{"formula": "ordered Cs0.5Rb0.5NaSe0.5S0.5", "sg": "Imm2", "xc": "BLYP", "remark": "doubtful: it includes the strain energy of another functional's geometry", "formation energy [eV/atom]": -1.30}
{"formula": "Cr3Si-type PtTi3", "xc": "r2SCAN+rVV10", "formation energy [eV/atom]": -0.70}
{"formula": "Pt8Zn4Si3Ge", "sg": "Cm", "xc": "r2SCAN meta-GGA", "formation energy [eV/atom]": -0.60}
{"formula": "PdPt4Ti5", "sg": "P4/mmm", "xc": "HSE06 hybrid DFT", "remark": "doubtful: it includes the strain energy of another functional's geometry", "formation energy [eV/atom]": -0.91}
{"formula": "ordered ZrTa0.5Nb0.5Ni2Ge4", "sg": "I4mm", "xc": "HSE06 hybrid DFT", "remark": "doubtful: it includes the strain energy of another functional's geometry", "formation energy [eV/atom]": -0.48}
{"formula": "CoPt2Rh6", "sg": "C2/m", "xc": "r2SCAN+rVV10", "remark": "doubtful: it includes the strain energy of another functional's geometry", "formation energy [eV/atom]": -0.02}
{"formula": "FH4Na5", "sg": "C2/m", "xc": "DFT-LDA", "remark": "doubtful: it includes the strain energy of another functional's geometry", "formation energy [eV/atom]": -0.81}
{"formula": "GaNi6Zn8", "sg": "R-3", "xc": "HSE06 hybrid DFT", "remark": "doubtful: it includes the strain energy of another functional's geometry", "formation energy [eV/atom]": -0.15}
{"formula": "HfTaNb2S8", "sg": "C2/m", "case": "sheet, 1 layer", "xc": "HSE06+D3(BJ)", "remark": "doubtful: it includes the strain energy of another functional's geometry", "formation energy [eV/atom]": -1.21}
{"formula": "MgSe2Sr", "sg": "R-3m", "xc": "PET-MAD-S 1.6 (machine-learned potential)", "formation energy [eV/atom]": -1.89}
{"formula": "ordered Cu2Si0.5Ge0.5", "sg": "Imma", "xc": "PET-OMAD-S (machine-learned potential)", "formation energy [eV/atom]": -0.01}
{"formula": "NiSiTa", "sg": "P-62m", "xc": "BEEF-vdW", "remark": "doubtful: it includes the strain energy of another functional's geometry", "formation energy [eV/atom]": -0.57}
{"formula": "Ga4La9", "sg": "I4/m", "xc": "HSE06 hybrid DFT", "remark": "doubtful: it includes the strain energy of another functional's geometry", "formation energy [eV/atom]": -0.46}
{"formula": "Al3NbTi2", "sg": "Cmmm", "xc": "optB86b-vdW", "remark": "doubtful: it includes the strain energy of another functional's geometry", "formation energy [eV/atom]": -0.40}
{"formula": "Ir2Si", "sg": "Pnma", "xc": "PET-MAD-S 1.6 (machine-learned potential)", "formation energy [eV/atom]": -0.49}
{"formula": "ordered Mg0.75Zn0.25InAsSe", "sg": "R3m", "xc": "DFT (PBEsol)", "formation energy [eV/atom]": -0.58}